DFT results

formula	symmetry	theory	modulus of rigidity [GPa]	Young's modulus [GPa]
FePO4	Cmcm	r2SCAN+U	73	180
MgIrO4	Cmmm	r2SCAN	78	202
NiRu3Al4	Pmmm	r2SCAN	121	304
Ca4GdBi3	P-31m	r2SCAN	25	63
Pd3Pt2	I4/mmm	PBEsol	63	175
HfTe4	P2_1/m	r2SCAN	13	30
SmPd2Ga	Pnma	r2SCAN	35	96
ScCuSi	P-62m	r2SCAN	83	203